DFT results

[r2SCAN+rVV10] Sn5GeSb4 [I4/mmm]: reflectance (450 nm) = 86 %, reflectance (550 nm) = 86 %, reflectance (633 nm) = 85 %, reflectance (650 nm) = 85 %
[r2SCAN] Ca3CuZn3 [C2/m]: reflectance (450 nm) = 66 %, reflectance (550 nm) = 67 %, reflectance (633 nm) = 72 %, reflectance (650 nm) = 73 %
[r2SCAN] MgPd8Al2 [Immm]: reflectance (450 nm) = 58 %, reflectance (550 nm) = 58 %, reflectance (633 nm) = 59 %, reflectance (650 nm) = 60 %
[r2SCAN] Pd8CuSi2 [Immm]: reflectance (450 nm) = 56 %, reflectance (550 nm) = 60 %, reflectance (633 nm) = 64 %, reflectance (650 nm) = 64 %
[r2SCAN+rVV10] Y5HgSe4 [I4/m]: reflectance (450 nm) = 36 %, reflectance (550 nm) = 42 %, reflectance (633 nm) = 47 %, reflectance (650 nm) = 48 %
[r2SCAN] Sc4PtSnO [Cmcm]: reflectance (450 nm) = 43 %, reflectance (550 nm) = 47 %, reflectance (633 nm) = 49 %, reflectance (650 nm) = 48 %
[r2SCAN] TiSi [Cmcm]: reflectance (450 nm) = 46 %, reflectance (550 nm) = 48 %, reflectance (633 nm) = 51 %, reflectance (650 nm) = 51 %
[r2SCAN] Ti2Pd3Au [P4mm]: reflectance (450 nm) = 51 %, reflectance (550 nm) = 50 %, reflectance (633 nm) = 49 %, reflectance (650 nm) = 49 %
[r2SCAN] W5Sb4 [I4/m]: reflectance (450 nm) = 43 %, reflectance (550 nm) = 43 %, reflectance (633 nm) = 46 %, reflectance (650 nm) = 47 %
[r2SCAN] Fe2Ni3 [C2/m]: reflectance (450 nm) = 61 %, reflectance (550 nm) = 64 %, reflectance (633 nm) = 64 %, reflectance (650 nm) = 63 %
[r2SCAN] LaAg2 [P6/mmm]: reflectance (450 nm) = 49 %, reflectance (550 nm) = 60 %, reflectance (633 nm) = 65 %, reflectance (650 nm) = 68 %
[r2SCAN] Pd2Au [I4/mmm]: reflectance (450 nm) = 57 %, reflectance (550 nm) = 64 %, reflectance (633 nm) = 67 %, reflectance (650 nm) = 67 %
[r2SCAN] BaAu2 [P6/mmm]: reflectance (450 nm) = 35 %, reflectance (550 nm) = 48 %, reflectance (633 nm) = 47 %, reflectance (650 nm) = 46 %
[r2SCAN] ScAuAl [P-62c]: reflectance (450 nm) = 52 %, reflectance (550 nm) = 54 %, reflectance (633 nm) = 54 %, reflectance (650 nm) = 55 %
[r2SCAN] Pt3Ag2Au [P-3m1]: reflectance (450 nm) = 55 %, reflectance (550 nm) = 60 %, reflectance (633 nm) = 64 %, reflectance (650 nm) = 65 %
[r2SCAN] RhPdGa2 [P4/mmm]: reflectance (450 nm) = 46 %, reflectance (550 nm) = 44 %, reflectance (633 nm) = 45 %, reflectance (650 nm) = 47 %